First-principles data

Within DFT-PBEsol, ZnHfO$_3$ in R$\bar{3}$, No. 148 is found to have a Voigt–Reuss–Hill shear modulus of 40.99 GPa, a Hill-averaged Young's modulus of 113.9 GPa, a c$_{11}$ of 304.4 GPa, a c$_{12}$ of 170.7 GPa, a c$_{13}$ of 102.4 GPa and a c$_{33}$ of 223.0 GPa.
MgY$_2$Sc in P4mm, No. 99 was studied in PET-OMat-S (machine-learned potential), where its Voigt–Reuss–Hill shear modulus equals 19.35 GPa, its Hill-averaged Young's modulus equals 49.84 GPa, its c$_{11}$ equals 60.28 GPa, its c$_{12}$ equals 24.35 GPa, its c$_{13}$ equals 35.04 GPa and its c$_{33}$ equals 44.34 GPa.
Within PET-OMAD-S (machine-learned potential), Mg4TiPt5 in P4/mmm is found to have a Voigt–Reuss–Hill shear modulus of 57.92 GPa, a Hill-averaged Young's modulus of 151.5 GPa, a c$_{11}$ of 194.6 GPa, a c$_{12}$ of 86.51 GPa, a c$_{13}$ of 111.8 GPa and a c$_{33}$ of 174.6 GPa.
Sr$_3$Au$_2$Al$_7$ in R$\bar{3}$m, No. 166 was studied in PET-OMat-S (machine-learned potential), where its Voigt–Reuss–Hill shear modulus equals 37.49 GPa, its Hill-averaged Young's modulus equals 92.21 GPa, its VRH Poisson's ratio equals 0.230, its longitudinal sound speed in the polycrystalline material equals 4.483 km/s, its transverse wave speed c$_T$ in a polycrystalline solid equals 2.655 km/s and its Debye characteristic temperature from elastic data equals 312.5 K.
MgPb3S4 in R-3m was studied in PET-MAD-S 1.6 (machine-learned potential), where its Voigt–Reuss–Hill shear modulus equals 29.22 GPa, its Hill-averaged Young's modulus equals 75.44 GPa, its c$_{11}$ equals 89.27 GPa, its c$_{12}$ equals 40.18 GPa, its c$_{13}$ equals 46.27 GPa and its c$_{33}$ equals 99.71 GPa.
Within hybrid DFT (HSE06), Cu$_2$C$_3$S$_3$ in P$\bar{1}$, No. 2 is found to have a Voigt–Reuss–Hill shear modulus of 22.57 GPa, a Hill-averaged Young's modulus of 59.18 GPa and a VRH Poisson's ratio of 0.311.
Within SevenNet-l3i5 (machine-learned potential), La3CeCo2Ni2N2 in No. 69 is found to have a Voigt–Reuss–Hill shear modulus of 27.89 GPa, a Hill-averaged Young's modulus of 75.73 GPa, a maximum phonon frequency at Γ (simulation cell) of 681.1 cm^-1, a VRH Poisson's ratio of 0.357, a longitudinal sound speed in the polycrystalline material of 4.152 km/s and a transverse wave speed c$_T$ in a polycrystalline solid of 1.955 km/s.
RbSrCl2Br in P4/mbm, No. 127 was studied in DFT-PBEsol, where its Voigt–Reuss–Hill shear modulus equals 9.43 GPa, its Hill-averaged Young's modulus equals 24.60 GPa, its c$_{11}$ equals 30.00 GPa, its c$_{12}$ equals 20.25 GPa and its c$_{13}$ equals 8.60 GPa.
Within r2SCAN+D3(BJ), TeS in C2, No. 5 is found to have a Voigt–Reuss–Hill shear modulus of 9.99 GPa, a Hill-averaged Young's modulus of 25.60 GPa and a VRH Poisson's ratio of 0.282.
Within DFT-PBEsol, K$_2$TeBr$_4$ in I4/mmm, No. 139 is found to have a Voigt–Reuss–Hill shear modulus of 5.84 GPa, a Hill-averaged Young's modulus of 14.88 GPa, a c$_{11}$ of 28.02 GPa, a c$_{12}$ of 6.45 GPa, a c$_{13}$ of 4.00 GPa and a c$_{33}$ of 17.09 GPa.
Within EAM (force field), Ti$_4$CoCu$_3$ in I4mm, No. 107 is found to have a Voigt–Reuss–Hill shear modulus of 31.72 GPa, a Hill-averaged Young's modulus of 86.97 GPa, a c$_{11}$ of 196.5 GPa, a c$_{12}$ of 31.15 GPa, a c$_{13}$ of 105.3 GPa and a c$_{33}$ of 137.6 GPa.
Hf$_2$ScPdCu$_2$Zn$_3$ in Amm2, No. 38 was studied in SevenNet-0 (machine-learned potential), where its Voigt–Reuss–Hill shear modulus equals 22.48 GPa, its Hill-averaged Young's modulus equals 63.38 GPa, its maximum phonon frequency at Γ (simulation cell) equals 183.8 cm^-1, its mixing energy relative to Hf$_3$PdCu$_2$Zn$_3$ and Sc$_3$PdCu$_2$Zn$_3$ in the P$\bar{6}$2m structure equals -3.050 meV per atom, its VRH Poisson's ratio equals 0.410 and its longitudinal sound speed in the polycrystalline material equals 3.981 km/s.
Pb$_3$CdSnS$_5$ in R3m, No. 160 was studied in MACE-MPA-0 (machine-learned potential), where its Voigt–Reuss–Hill shear modulus equals 20.09 GPa, its Hill-averaged Young's modulus equals 53.62 GPa, its c$_{11}$ equals 74.95 GPa, its c$_{12}$ equals 42.45 GPa, its c$_{13}$ equals 43.62 GPa and its c$_{33}$ equals 77.72 GPa.
Within PET-OMat-S (machine-learned potential), MgCdZnTe$_3$ in Cm, No. 8 is found to have a Voigt–Reuss–Hill shear modulus of 15.16 GPa, a Hill-averaged Young's modulus of 39.91 GPa, a VRH Poisson's ratio of 0.316, a longitudinal sound speed in the polycrystalline material of 3.411 km/s, a transverse wave speed c$_T$ in a polycrystalline solid of 1.768 km/s and a Debye characteristic temperature from elastic data of 183.0 K.
AgZnPS$_3$O in P1, No. 1 was studied in DFT-PBEsol, where its Voigt–Reuss–Hill shear modulus equals 17.44 GPa, its Hill-averaged Young's modulus equals 45.23 GPa, its maximum phonon frequency at Γ (simulation cell) equals 962.8 cm^-1, its mixing energy relative to AgZnPO$_4$ and AgZnPS$_4$ in the I$\bar{4}$ structure equals 18.57 meV per atom, its VRH Poisson's ratio equals 0.297 and its longitudinal sound speed in the polycrystalline material equals 3.979 km/s.
Within DFT (LDA), In$_3$SeF$_7$ in P3m1, No. 156 is found to have a Voigt–Reuss–Hill shear modulus of 9.73 GPa, a Hill-averaged Young's modulus of 25.26 GPa, a c$_{11}$ of 74.50 GPa, a c$_{12}$ of 25.21 GPa and a c$_{13}$ of 4.81 GPa.
MgZnGa in P-6m2 was studied in PET-OMat-S (machine-learned potential), where its Voigt–Reuss–Hill shear modulus equals 17.10 GPa, its Hill-averaged Young's modulus equals 46.69 GPa, its c$_{11}$ equals 87.82 GPa, its c$_{12}$ equals 49.78 GPa, its c$_{13}$ equals 41.45 GPa and its c$_{33}$ equals 80.68 GPa.
MnNi$_5$ in Cmmm, No. 65 was studied in MACE-MPA-0 (machine-learned potential), where its Voigt–Reuss–Hill shear modulus equals 91.12 GPa, its Hill-averaged Young's modulus equals 234.6 GPa, its VRH Poisson's ratio equals 0.287, its longitudinal sound speed in the polycrystalline material equals 5.969 km/s, its transverse wave speed c$_T$ in a polycrystalline solid equals 3.262 km/s and its Debye characteristic temperature from elastic data equals 483.2 K.
Within PET-OMAD-S (machine-learned potential), ordered MgAl$_{0.5}$In$_{1.5}$Te$_4$ in C2, No. 5 is found to have a Voigt–Reuss–Hill shear modulus of 13.24 GPa, a Hill-averaged Young's modulus of 33.65 GPa, a maximum phonon frequency at Γ (simulation cell) of 307.6 cm^-1, a mixing energy relative to MgAl$_2$Te$_4$ and MgIn$_2$Te$_4$ in the Ama2 structure of 0.016 meV per atom, a VRH Poisson's ratio of 0.271 and a longitudinal sound speed in the polycrystalline material of 2.877 km/s.
PtAg$_8$ in I4/mmm, No. 139 was studied in EAM (force field), where its Voigt–Reuss–Hill shear modulus equals 34.71 GPa, its Hill-averaged Young's modulus equals 93.70 GPa, its c$_{11}$ equals 156.2 GPa, its c$_{12}$ equals 57.65 GPa, its c$_{13}$ equals 93.62 GPa and its c$_{33}$ equals 135.6 GPa.
Within DFT-PBEsol, PbCdSn$_2$S$_4$ in C2/m, No. 12 is found to have a Voigt–Reuss–Hill shear modulus of 25.55 GPa, a Hill-averaged Young's modulus of 66.93 GPa, a maximum phonon frequency at Γ (simulation cell) of 241.9 cm^-1, a VRH Poisson's ratio of 0.310, a longitudinal sound speed in the polycrystalline material of 3.903 km/s and a transverse wave speed c$_T$ in a polycrystalline solid of 2.049 km/s.
K2NiCl5 in I4mm was studied in DFT-PBEsol, where its Voigt–Reuss–Hill shear modulus equals 6.18 GPa, its Hill-averaged Young's modulus equals 16.37 GPa, its c$_{11}$ equals 24.92 GPa, its c$_{12}$ equals 11.52 GPa, its c$_{13}$ equals 12.28 GPa and its c$_{33}$ equals 19.49 GPa.
Within PET-OMAD-S (machine-learned potential), ordered Hf$_{0.5}$Zr$_{1.5}$Al in P$\bar{3}$m1, No. 164 is found to have a Voigt–Reuss–Hill shear modulus of 52.11 GPa, a Hill-averaged Young's modulus of 133.4 GPa, a maximum phonon frequency at Γ (simulation cell) of 304.4 cm^-1, a mixing energy relative to Zr$_2$Al and Hf$_2$Al in the P63/mmc structure of -4.583 meV per atom, a VRH Poisson's ratio of 0.280 and a longitudinal sound speed in the polycrystalline material of 4.907 km/s.
ordered AlSb$_{0.5}$P$_{0.5}$ in P$\bar{4}$m2, No. 115 was studied in PBEsol+D3(BJ), where its Voigt–Reuss–Hill shear modulus equals 35.76 GPa, its Hill-averaged Young's modulus equals 92.00 GPa, its VRH Poisson's ratio equals 0.286, its longitudinal sound speed in the polycrystalline material equals 5.757 km/s, its transverse wave speed c$_T$ in a polycrystalline solid equals 3.150 km/s and its Debye characteristic temperature from elastic data equals 363.5 K.
Within DFT-PBEsol, InGaNAs in R3m, No. 160 is found to have a Voigt–Reuss–Hill shear modulus of 28.79 GPa, a Hill-averaged Young's modulus of 77.58 GPa, a c$_{11}$ of 122.3 GPa, a c$_{12}$ of 66.94 GPa, a c$_{13}$ of 53.69 GPa and a c$_{33}$ of 174.8 GPa.
Within MACE-MPA-0 (machine-learned potential), CoTiRhSe$_4$ in Cm, No. 8 is found to have a Voigt–Reuss–Hill shear modulus of 32.96 GPa, a Hill-averaged Young's modulus of 86.74 GPa, a VRH Poisson's ratio of 0.316, a longitudinal sound speed in the polycrystalline material of 4.229 km/s, a transverse wave speed c$_T$ in a polycrystalline solid of 2.194 km/s and a Debye characteristic temperature from elastic data of 277.9 K.
Within rVV10, SiTeI in C2/m is found to have a Voigt–Reuss–Hill shear modulus of 10.59 GPa, a Hill-averaged Young's modulus of 27.06 GPa and a VRH Poisson's ratio of 0.278.
Within SevenNet-0 (machine-learned potential), Pb4CdSe2STe2 in Cm is found to have a Voigt–Reuss–Hill shear modulus of 11.31 GPa, a Hill-averaged Young's modulus of 31.20 GPa, a maximum phonon frequency at Γ (simulation cell) of 181.3 cm^-1, a mixing energy relative to Pb$_4$CdSe$_3$Te$_2$ and Pb$_4$CdS$_3$Te$_2$ in the R$\bar{3}$m structure of 1.069 meV per atom, a VRH Poisson's ratio of 0.380 and a longitudinal sound speed in the polycrystalline material of 2.755 km/s.
Within MACE-MPA-0 (machine-learned potential), ordered MoAs$_{0.25}$P$_{0.75}$ in Pm, No. 6 is found to have a Voigt–Reuss–Hill shear modulus of 118.3 GPa, a Hill-averaged Young's modulus of 300.5 GPa, a maximum phonon frequency at Γ (simulation cell) of 344.4 cm^-1, a mixing energy relative to MoAs and MoP in the Pnma structure of 10.52 meV per atom, a VRH Poisson's ratio of 0.270 and a longitudinal sound speed in the polycrystalline material of 6.987 km/s.
Within PET-MAD-S 1.6 (machine-learned potential), In4Al4N2AsP5 in Imm2 is found to have a Voigt–Reuss–Hill shear modulus of 40.71 GPa, a Hill-averaged Young's modulus of 104.7 GPa, a maximum phonon frequency at Γ (simulation cell) of 577.3 cm^-1, a mixing energy relative to In$_2$Al$_2$NAs$_3$ and In$_2$Al$_2$NP$_3$ in the Amm2 structure of 3.886 meV per atom, a VRH Poisson's ratio of 0.286 and a Vickers hardness H$_V$ from an empirical formula of 6.147 GPa.
SiGe3S4Se4 in P1 was studied in SevenNet-l3i5+D3(BJ) (machine-learned potential), where its Voigt–Reuss–Hill shear modulus equals 9.09 GPa, its Hill-averaged Young's modulus equals 22.97 GPa, its maximum phonon frequency at Γ (simulation cell) equals 501.6 cm^-1, its mixing energy relative to SiSSe and GeSSe in the P21/c structure equals 1.742 meV per atom and its VRH Poisson's ratio equals 0.263.
Ba5BiSbO2 in Cm was studied in MACE-MPA-0 (machine-learned potential), where its Voigt–Reuss–Hill shear modulus equals 14.23 GPa, its Hill-averaged Young's modulus equals 36.24 GPa, its maximum phonon frequency at Γ (simulation cell) equals 287.1 cm^-1, its mixing energy relative to Ba$_5$Bi$_2$O$_2$ and Ba$_5$Sb$_2$O$_2$ in the C2/m structure equals 2.649 meV per atom, its VRH Poisson's ratio equals 0.274 and its longitudinal sound speed in the polycrystalline material equals 2.902 km/s.